crystal  symmetry  system  functional  remark  result
β-Si3N4  P63/m  Si on N's site next to Ti on Si's site, in its lowest form at each charge  DFT-r2SCAN  the spin is unsure; the supercell may bias an open shell's anisotropy; not checked against measurements  gradient of formation energy against tensile biaxial strain, (001) plane, charge +2, p-type limit (E_F at VBM) -167 meV/%; minimum ∂E_form/∂ε over orientations, uniaxial tension along [100] with lateral relaxation, charge state +2, Fermi level at E_v -115 meV/%; strain coefficient of the formation energy (tension positive) for uniaxial loading along [100] with free lateral relaxation, most positive over orientations, charge +2, Fermi level at E_V 65 meV/%
gaseous SnEt2  -  name: diethyltin  binary-encounter-Bethe (BEB) theory on G0W0 levels//ωB97X-D3(BJ)  not checked against measurements  electron-impact total ionization cross section (TICS) at 8 eV 0.0408 Å²; electron-impact total ionization cross section (TICS) at 10 eV 0.853 Å²; electron-impact total ionization cross section (TICS) at 12 eV 1.81 Å²; electron-impact total ionization cross section (TICS) at 15 eV 3.92 Å²; electron-impact total ionization cross section (TICS) at 20 eV 8.11 Å²; electron-impact total ionization cross section (TICS) at 30 eV 13.5 Å²
a-InGaZnO4 at a low density of 5.24 g/cm³  -  O atom (neighbours Ga at 1.83 Å (which has 4 O), Zn at 1.88 Å (2 O), In at 2.14 Å (5 O); 2.95 Å from the defect) at an O vacancy holding one H (charge 0; as H on metal; the missing O was bonded to 2 In, 1 Ga and 1 Zn; nearest metals Zn at 1.7 Å, Ga at 1.9 Å, In at 2.3 Å, In at 2.6 Å and In at 3.9 Å)  LAK on r²SCAN geometries  a learned potential made the glass; this form is never the stable one in HSE06  l = 0 component of the spin population in the atom's PAW augmentation sphere 0.002 electrons; p spin population ρ_p inside the atom's PAW sphere 0.034 electrons
the aqueous cleavage of the Si-N bond of Si(OH)3-NHSiH3 (a cluster model of silicon nitride) by OH⁻  -  4 further explicit waters, etchant at 1 mol/L, associative path  PBE0-D3(BJ)/SMD//B3LYP-D4  this method missed its lab check; in ωB97M-V/SMD it lies below a neighboring minimum, so is no barrier from that side  TS3 free energy vs. free reactants (H transfer with Si-N bond rupture, 25 °C) 28.7 kJ/mol
amorphous In-Ga oxide (In:Ga = 1:1)  -  O atom (bonded to 1 In and 2 Ga; 2.92 Å from the defect) at interstitial H (charge +1; as a hydroxyl; nearest metals In at 2.5 Å, In at 2.6 Å, In at 2.7 Å, Ga at 2.8 Å and Ga at 2.8 Å)  LAK on r²SCAN geometries  such values missed their lab check; a learned potential made the glass; includes a lasting rearrangement of the glass  ¹⁷O quadrupolar coupling constant C_Q 5.69 MHz
O vacancy plus 2 H close to the interface between SiO2 and 4H-polytype SiC(11-20)  -  a-SiO2 side of interface 1, d = 0.6 Å  HISS  one site in one model; the passivant doesn't stay bonded at the defect; not checked against measurements  reaction energy ΔE for passivation with H2 molecules as the atom reservoir (ΔE < 0 if exothermic, E_F at midgap in 4H-SiC) -1.37 eV
reaction Mo((CH3)3CN)2(N(CH3)2)2(g) + 2 SiH3N(CH3)2(g) → MoSi2(s) + 2 CH3C(CH2)CH3(g) + 2 CH3NCH2(g) + 4 HCN(g) + 9 H2(g)  -  -  optB88-vdW//rev-vdW-DF2  this method missed its lab check, putting depositions too far uphill  reaction energy (electronic) 10.37 eV; Gibbs free energy change at 200 °C for gaseous reactants and products each at 1 bar -0.64 eV; Gibbs free energy change at 300 °C for gaseous reactants and products each at 1 bar -2.53 eV; Gibbs free energy change at 400 °C for gaseous reactants and products each at 1 bar -4.44 eV
α-cristobalite SiO2(101) with 4.9 single silanols per nm²  -  reaction O-H* + AsCl3 → O-AsCl2* + HCl (first ligand exchange), 1.63 nm² cell  transition-state theory on HSE06-D3(BJ)//r²SCAN+rVV10 with a ωB97M-V cluster correction  r2SCAN+rVV10 missed its lab check on barriers  log10 of the first-order rate constant in s⁻¹ for barrier crossing from the adsorbed state at 300 °C 2.8; log10 of the first-order rate constant in s⁻¹ for barrier crossing from the adsorbed state at 400 °C 4.1